Relaxed structures from a DFT study of interstitial O near the interface of Al2SiO5 on GaN(0001)

They can include metastable forms and reference structures, such as a clean host or a free molecule. Learned potentials proposed many of the starting structures, and made any amorphous part.

A periodic cell (Al60Ga150H8N150O153Si30, charge -1, net moment 1 μB), relaxed in HSE06:
551
Lattice="11.037 11.47 0 -11.92 11.47 0 0.5053 -0.5656 23.5528" pbc="T T T"
N 0.46 1.659 0.049
N -10.491 10.134 0.049
N 0.99 10.127 0.05
N -8.338 12.388 0.022
N 3.139 12.386 0.041
N 2.687 3.965 0.056
N -3.423 5.544 0.08
N -1.199 7.835 0.059
N -4.249 8.6 0.059
N 7.231 8.597 0.052
N -2.101 10.863 0.082
N 9.373 10.864 0.086
N 0.025 13.126 0.068
N 2.249 15.428 0.1
N -3.853 17.017 0.08
N -1.643 19.311 0.074
Ga 1.364 5.323 0.503
Ga 3.632 7.52 0.545
Ga -3.462 12.189 0.499
Ga 8.006 12.183 0.508
Ga -6.54 12.962 0.485
Ga 4.936 12.956 0.501
Ga -4.349 15.195 0.539
Ga -7.375 15.992 0.475
Ga 3.188 19.001 0.544
Ga -0.8 3.004 0.631
Ga -1.616 5.994 0.596
Ga -4.792 6.819 0.634
Ga -5.635 9.83 0.571
Ga 5.841 9.821 0.573
Ga 2.811 10.545 0.606
Ga -8.668 10.553 0.602
Ga 7.121 15.196 0.557
Ga 4.063 15.979 0.587
Ga 0.972 16.763 0.64
Ga -2.056 17.47 0.624
Ga -5.239 18.287 0.64
Ga 0.584 8.318 0.665
Ga -2.542 9.07 0.728
Ga -11.819 11.378 0.72
Ga -0.335 11.37 0.725
Ga -9.686 13.655 0.658
Ga 1.798 13.654 0.7
Ga -1.236 14.465 0.653
Ga 0.138 19.798 0.667
Ga -2.992 20.544 0.733
N 1.331 5.338 2.402
N -7.326 15.959 2.393
N -3.885 3.733 2.52
N 3.609 7.539 2.531
N -5.636 9.877 2.534
N 5.841 9.872 2.534
N -3.454 12.153 2.48
N 8.023 12.151 2.487
N -6.529 12.906 2.465
N 4.952 12.909 2.481
N -4.315 15.2 2.506
N 3.169 19.027 2.538
N -0.794 2.972 2.578
N -1.671 6.037 2.557
N -4.764 6.806 2.588
N 0.57 8.319 2.593
N -2.534 9.094 2.641
N -8.728 10.619 2.559
N 2.755 10.608 2.562
N -11.824 11.379 2.635
N -0.348 11.373 2.639
N -9.627 13.684 2.603
N 1.849 13.655 2.622
N -1.232 14.444 2.596
N 4.066 15.962 2.556
N 0.982 16.76 2.588
N -2.101 17.504 2.577
N -5.216 18.271 2.589
N 0.116 19.799 2.598
N -2.978 20.564 2.645
Ga 2.756 4.08 2.854
Ga -6.094 14.698 3.133
Ga -2.567 2.463 3.177
Ga -0.336 4.769 3.18
Ga -3.435 5.522 3.182
Ga 4.907 6.24 3.215
Ga -6.537 6.282 3.175
Ga -1.195 7.809 3.229
Ga -4.323 8.589 3.207
Ga 7.145 8.577 3.214
Ga -7.403 9.336 3.179
Ga 4.071 9.316 3.183
Ga -10.48 10.113 3.244
Ga 1 10.096 3.243
Ga -2.131 10.892 3.227
Ga 9.347 10.892 3.228
Ga 6.268 11.646 3.176
Ga -5.212 11.656 3.171
Ga -8.281 12.401 3.198
Ga 3.201 12.383 3.201
Ga -3.014 13.934 3.175
Ga 5.39 14.69 3.167
Ga 2.307 15.461 3.199
Ga -0.784 16.232 3.218
Ga -3.89 16.993 3.184
Ga 1.439 18.527 3.239
Ga -1.653 19.28 3.239
Ga 0.529 1.707 3.251
Ga 1.894 6.993 3.272
Ga 0.083 13.163 3.254
O 2.969 5.043 4.368
N -2.539 2.464 5.134
N -0.294 4.755 5.131
N -3.416 5.522 5.14
N -6.524 6.278 5.133
N -7.4 9.322 5.141
N 4.074 9.361 5.145
N -5.215 11.658 5.133
N 6.282 11.655 5.136
N -3.012 13.938 5.131
N -6.126 14.712 5.097
N 5.4 14.696 5.124
N -3.868 16.993 5.144
N 0.511 1.644 5.192
N 5.011 6.335 5.174
N 1.831 7.143 5.221
N -1.217 7.835 5.178
N -4.326 8.593 5.158
N 7.168 8.607 5.164
N -10.494 10.103 5.192
N 0.978 10.151 5.189
N -2.123 10.894 5.172
N 9.353 10.879 5.171
N -8.289 12.336 5.152
N 3.191 12.404 5.159
N 0.089 13.176 5.197
N 2.305 15.455 5.156
N -0.776 16.227 5.162
N 1.43 18.522 5.183
N -1.653 19.292 5.185
Ga -0.763 2.983 5.788
Ga -3.869 3.735 5.763
Ga 4.463 4.537 5.775
Ga 1.488 5.275 5.792
Ga -1.63 6.03 5.767
Ga -4.76 6.795 5.764
Ga 6.732 6.818 5.793
Ga -7.828 7.547 5.798
Ga 3.641 7.567 5.798
Ga 0.54 8.378 5.848
Ga -2.557 9.098 5.793
Ga 8.923 9.095 5.802
Ga -5.651 9.867 5.788
Ga 5.83 9.866 5.792
Ga -8.715 10.569 5.827
Ga 2.753 10.618 5.819
Ga 11.107 11.345 5.839
Ga -0.356 11.393 5.83
Ga -3.45 12.163 5.791
Ga 8.044 12.163 5.796
Ga -6.553 12.94 5.78
Ga 4.952 12.922 5.779
Ga 1.867 13.677 5.809
Ga -1.247 14.45 5.786
Ga -4.355 15.212 5.758
Ga 4.075 15.971 5.771
Ga 0.991 16.733 5.795
Ga -2.105 17.499 5.78
Ga 0.112 19.796 5.832
Ga -9.659 13.464 5.919
N 2.702 3.764 6.017
N -0.774 2.977 7.743
N -3.876 3.733 7.718
N -1.652 6.04 7.713
N -4.774 6.796 7.716
N 6.727 6.816 7.743
N -7.831 7.549 7.743
N -2.552 9.097 7.748
N -5.655 9.867 7.743
N 5.829 9.875 7.748
N -3.428 12.159 7.741
N 8.057 12.159 7.747
N -6.547 12.933 7.732
N 4.942 12.933 7.727
N -1.226 14.45 7.736
N -4.316 15.201 7.715
N 4.064 15.975 7.723
N 0.995 16.74 7.743
N -2.088 17.507 7.724
N 4.569 4.553 7.786
N 1.399 5.342 7.797
N 3.648 7.578 7.754
N 0.554 8.389 7.802
N 8.932 9.093 7.756
N -8.726 10.583 7.793
N 2.746 10.623 7.787
N -0.36 11.387 7.795
N 11.11 11.352 7.806
N 1.862 13.675 7.779
N 0.126 19.819 7.785
N 2.276 2.082 7.907
Ga 2.751 3.998 8.261
Ga -3.423 5.535 8.3
Ga -5.209 11.67 8.339
Ga 6.276 11.668 8.346
Ga -3.871 17.001 8.311
Ga 0.49 1.67 8.442
Ga -2.537 2.478 8.371
Ga -0.322 4.771 8.367
Ga -6.529 6.272 8.396
Ga 4.956 6.303 8.421
Ga 1.886 7.085 8.404
Ga -1.206 7.824 8.362
Ga -4.324 8.58 8.355
Ga 7.158 8.588 8.372
Ga -7.404 9.309 8.431
Ga 4.069 9.333 8.428
Ga -2.133 10.87 8.418
Ga 9.341 10.861 8.435
Ga 3.2 12.395 8.405
Ga 0.079 13.174 8.389
Ga -2.988 13.947 8.367
Ga -6.097 14.727 8.374
Ga 5.386 14.716 8.358
Ga 2.313 15.473 8.387
Ga -0.769 16.229 8.355
Ga 1.448 18.522 8.388
Ga -1.648 19.291 8.366
Ga -10.49 10.13 8.479
Ga 0.985 10.154 8.476
Ga -8.263 12.349 8.459
N -3.403 5.547 10.229
N -3.845 17.015 10.239
N -2.531 2.491 10.335
N 2.738 3.998 10.32
N -0.321 4.751 10.323
N 1.901 7.071 10.341
N -1.174 7.811 10.302
N -4.335 8.566 10.297
N 7.144 8.573 10.313
N -5.205 11.693 10.265
N 6.27 11.7 10.272
N -2.969 13.963 10.331
N -6.097 14.725 10.325
N 5.375 14.736 10.307
N -0.751 16.225 10.307
N 1.456 18.521 10.321
N -1.612 19.281 10.306
N 0.485 1.683 10.397
N -6.535 6.254 10.356
N 4.941 6.273 10.385
N -7.405 9.29 10.385
N 4.072 9.308 10.385
N -2.168 10.86 10.4
N 9.306 10.856 10.416
N -8.267 12.366 10.421
N 3.198 12.391 10.377
N 0.063 13.168 10.355
N 2.3 15.475 10.357
N -10.5 10.167 10.498
N 0.977 10.18 10.492
Ga -3.878 3.795 10.848
Ga -2.09 17.508 10.85
Ga 2.29 2.21 10.861
Ga 1.443 5.295 10.924
Ga -1.647 6.039 10.854
Ga -4.756 6.774 10.882
Ga 6.719 6.778 10.895
Ga 0.581 8.327 10.943
Ga -5.63 9.882 10.892
Ga 5.843 9.888 10.901
Ga 4.962 12.94 10.933
Ga 1.847 13.676 10.881
Ga -4.322 15.264 10.857
Ga 0.142 19.788 10.945
Ga -0.784 3.009 10.992
Ga 4.482 4.501 11.005
Ga -2.568 9.019 10.994
Ga 8.908 9.017 11.009
Ga -0.435 11.412 11.042
Ga -3.479 12.187 10.953
Ga 7.997 12.188 10.964
Ga -6.506 12.933 10.951
Ga -1.221 14.477 10.971
Ga 4.059 15.974 11.037
Ga 0.992 16.769 10.953
Ga -7.836 7.514 11.107
Ga 3.639 7.529 11.126
Ga -8.66 10.581 11.13
Ga 2.814 10.597 11.108
Ga 11.04 11.4 11.068
H -2.461 8.664 12.483
H -2.892 20.119 12.494
O -5.469 10.346 12.603
O 6.01 10.344 12.615
O 2.236 2.091 12.738
O -3.904 3.834 12.699
O -1.686 5.675 12.702
O -4.625 6.408 12.67
O 1.792 13.568 12.743
O -4.333 15.304 12.706
O -2.12 17.148 12.698
O -5.056 17.885 12.682
O 1.187 5.462 12.846
O 0.949 8.194 12.756
O -3.57 12.56 12.824
O 7.901 12.567 12.834
O -6.455 13.293 12.81
O 5.01 13.298 12.794
O 0.529 19.653 12.759
O -0.396 0.378 12.919
O -0.377 3.163 12.898
O 4.154 4.162 12.904
O 3.565 7.098 12.91
O -8.181 10.425 12.9
O 3.295 10.469 12.879
O -0.833 11.855 12.897
O -0.813 14.634 12.879
O 3.717 15.635 12.91
O 0.745 16.927 12.854
O 3.126 18.536 12.883
Al -4.8 13.739 13.41
Al 6.665 13.741 13.41
Al 0.622 1.784 13.511
Al -0.33 4.843 13.478
Al -3.281 5.429 13.504
Al 0.175 13.255 13.509
Al -0.776 16.307 13.481
Al -3.717 16.907 13.502
Al -8.057 13.716 13.588
Al 3.422 13.719 13.599
Al 2.148 6.655 13.782
Al 1.71 18.131 13.779
Al -2.414 11.662 13.877
Al 9.061 11.679 13.894
O -3.335 10.101 14.001
O 8.15 10.11 14.008
Si -5.02 10.079 14.086
Si 6.464 10.085 14.097
Si 0.554 8.826 14.184
Si 0.117 20.289 14.186
Al -5.116 7.045 14.269
Al 6.365 7.046 14.281
Si 4.274 4.769 14.43
O 1.34 10.206 14.447
Si -8.607 10.801 14.387
Si 2.87 10.812 14.374
Si 3.836 16.244 14.437
O -0.98 8.894 14.482
O -10.14 10.2 14.462
O -1.419 20.347 14.471
O -3.346 7.043 14.61
O -5.526 8.649 14.609
O 5.971 8.654 14.628
O -8.454 12.371 14.644
O 3.008 12.38 14.647
O -3.782 18.511 14.622
O 5.552 5.609 14.83
Al -2.641 8.641 14.838
Al 8.839 8.643 14.838
O 5.119 17.078 14.829
O -2.726 4.49 14.889
O -3.154 15.963 14.878
O 2.944 5.501 15.093
O 1.158 7.543 15.074
O -4.773 13.862 15.083
O 6.652 13.888 15.08
O -7.82 14.723 15.124
O 3.647 14.734 15.129
O 2.514 16.991 15.096
O 0.721 19.008 15.077
O 0.796 1.718 15.183
O -5.436 11.177 15.16
O 6.046 11.192 15.163
O 0.343 13.199 15.183
O -0.287 5.262 15.257
O -0.714 16.722 15.257
O -2.185 12.223 15.459
O 9.269 12.26 15.471
O -7.919 10.288 15.845
O 3.562 10.297 15.831
Si -1.707 4.773 16.029
Si -2.138 16.235 16.022
Al 0.107 6.766 16.426
O -2.862 9.245 16.406
O 8.635 9.256 16.406
Al -0.333 18.235 16.43
Al 1.09 0.866 16.588
Al -6.294 11.083 16.647
Al 5.176 11.109 16.643
Al 0.638 12.3 16.561
Si -5.219 13.9 16.572
Si 6.224 13.913 16.576
Al -8.236 13.853 16.72
Al 3.184 13.885 16.738
O -6.582 12.979 16.829
O 4.857 12.998 16.832
O -1.799 14.844 16.838
O -1.37 3.403 16.881
O -10.69 10.616 16.9
O 0.785 10.589 16.875
O 1.738 3.529 16.986
Al 2.77 5.03 16.954
O -1.772 6.13 16.954
Al -2.409 12.84 17.001
Al 9.04 12.835 17.029
O 1.343 14.987 16.95
Al 2.345 16.526 16.958
O -2.198 17.589 16.952
O -5.312 15.348 17.215
O 6.159 15.357 17.234
O -9.2 12.472 17.303
O 2.255 12.461 17.3
O 1.472 6.19 17.409
O -0.301 8.165 17.391
Al 2.669 10.649 17.381
Al -8.811 10.653 17.392
O 1.029 17.66 17.418
O -0.739 19.644 17.382
O -4.121 13.076 17.526
O 7.315 13.069 17.523
Al 0.222 3.259 17.734
O 4.008 3.867 17.729
O 3.899 6.593 17.683
O -4.769 6.777 17.744
O 6.728 6.771 17.726
Al -0.194 14.714 17.678
O 3.565 15.365 17.745
O 3.45 18.087 17.698
Si -3.325 9.703 17.825
Si 8.154 9.704 17.821
O -4.937 10.134 17.764
O 6.545 10.136 17.761
O -0.167 1.404 17.888
O -0.603 12.862 17.864
Si 0.414 9.431 17.965
Si -0.036 20.913 17.97
Al -3.046 6.735 18.22
O -9.445 9.065 18.195
O 2.045 9.06 18.177
O -7.255 10.806 18.211
O 4.224 10.809 18.203
O -2.541 11.187 18.232
O 8.928 11.197 18.228
Al -3.474 18.202 18.22
Al 2.429 7.327 18.433
Si -6.159 6.898 18.529
Si 5.332 6.887 18.503
Al 1.972 18.8 18.454
Al -6.361 15.536 18.583
Al 5.112 15.552 18.602
O -3.025 8.443 18.804
O 8.46 8.443 18.8
O -0.587 15.569 19.134
O -0.168 4.083 19.221
O 4.975 8.297 19.234
Al 5.446 10.047 19.205
Al -6.03 10.06 19.219
O -0.21 10.208 19.198
Al -1.156 11.624 19.242
Al 10.308 11.629 19.249
O -0.678 21.674 19.204
O -2.659 5.3 19.25
O -6.505 8.306 19.274
O -3.064 16.776 19.258
O -2.327 2.525 19.405
Al -4.356 13.185 19.384
Al 7.082 13.19 19.387
O -2.732 14.009 19.425
O 5.393 5.573 19.527
O -5.707 14.27 19.623
O 5.742 14.281 19.645
Si -2.135 15.551 19.642
O 4.93 17.056 19.555
Si -1.753 4.067 19.656
O 2.052 6.969 20.032
O -4.831 11.54 19.972
O 6.649 11.542 19.977
O 1.624 18.426 20.055
O -0.803 0.904 20.902
O -1.222 12.368 20.895
O -6.136 10.018 21.083
O 5.347 10.004 21.068
O 1.417 2.559 21.273
O -1.42 3.797 21.281
O 2.305 4.734 21.281
O -2.106 7.314 21.308
O 6.357 7.499 21.331
O -3.452 9.84 21.348
O 8.034 9.841 21.35
O -10.185 11.089 21.308
O 1.306 11.086 21.318
O -4.229 13.446 21.309
O 7.216 13.451 21.335
O 0.978 14.033 21.326
O -1.776 15.276 21.272
O 1.88 16.192 21.325
O -2.528 18.769 21.312
O 0.236 6.016 21.431
O -5.141 7.492 21.364
O -8.559 9.038 21.377
O 2.922 9.026 21.375
O -7.31 14.129 21.38
O 4.16 14.08 21.423
Al 0.423 4.23 21.49
Al -5.827 5.872 21.521
Al 5.681 5.876 21.485
Si 2.431 6.366 21.466
O 4.061 6.675 21.456
Al -6.879 8.434 21.547
O 0.227 8.643 21.461
Si -4.73 10.79 21.481
Si 6.747 10.782 21.48
Al -2.466 13.608 21.531
Si -5.665 14.403 21.477
Si 5.789 14.4 21.517
O -5.211 15.946 21.475
O 6.232 15.945 21.504
O -0.143 17.497 21.489
Si 1.959 17.823 21.505
O 3.596 18.148 21.513
O -0.212 20.112 21.465
Al -2.058 2.126 21.558
Al 4.605 8.429 21.551
Al 0.025 15.698 21.6
Al 0.828 0.991 21.748
Al -3.564 8.13 21.718
Al 7.929 8.128 21.712
Al 3.038 3.214 21.761
Si -9.965 9.587 21.83
Si 1.516 9.578 21.831
Al 0.396 12.452 21.766
Al 2.605 14.673 21.81
Si -0.616 7.31 21.855
Si -1.046 18.782 21.875
H -2.963 4.984 22.614
H -1.588 10.217 22.619
H 9.879 10.221 22.622
H -7.884 11.81 22.556
H 3.59 11.821 22.576
H -3.391 16.472 22.614
N 2.309 6.543 23.312
N -4.745 11.122 23.251
N 6.727 11.117 23.251
N -2.027 1.917 23.441
N 0.168 4.151 23.436
N -2.45 13.394 23.424
N -5.589 14.137 23.359
N 5.867 14.152 23.419
N 1.866 17.99 23.381
N -6.014 5.711 23.539
N 5.478 5.735 23.478
N -6.855 8.737 23.507
N 4.624 8.729 23.503
N -0.234 15.636 23.528
